Calculated properties

Ca2Ag3F8 in C2/m
functional: DFT-HSE06
computed single-spin-channel band gap: 4.35 eV

NiBO3 in R-3c
functional: DFT-HSE06
computed single-spin-channel band gap: 4.35 eV